Crystal, Symmetry, Theory, Remark, net spin moment [μB per atom]
Ti8AlSi3, "P422, #89", r2SCAN meta-GGA, -, 0.00
Ti2AlGeSi2, "Amm2, #38", r2SCAN meta-GGA, -, 0.00
YBiSn2O7, "Imma, #74", r2SCANh, -, 0.00
Ag3Sc2V3O12, "Ia-3d, #230", r2SCAN meta-GGA, -, 0.00
CuPaO3, "C2/m, #12", r2SCAN meta-GGA, -, 0.00
NaPtAsS2, Pca21, rev-vdW-DF2, -, 0.00
Cs2Hf2Te5, "C2/m, #12", r2SCAN+rVV10, -, 0.00
MgCd4Se5, "I-4, #82", r2SCAN+rVV10, -, 0.00
TaVNi, "Cmcm, #63", r2SCAN meta-GGA, the magnetic order is undecided, 0.38
Ba24LaO25, C2, r2SCAN meta-GGA, the magnetic order is undecided, 0.02
Mg2Zn5O7, "I4/mmm, #139", HSE06 hybrid DFT, -, 0.00
Sc2Hf10Ga4C7Br, "R-3m, #166", r2SCAN meta-GGA, -, 0.00
Re3TcC2, Pmn21, DFT (PBEsol), -, 0.00
TiTa2AlB4, "P6_3/mmc, #194", r2SCAN meta-GGA, -, 0.00
Sc3AlN4, "R-3m, #166", HSE06 hybrid DFT, -, 0.00
Co2HfSi, "P6_3/mmc, #194", r2SCAN meta-GGA, -, 0.00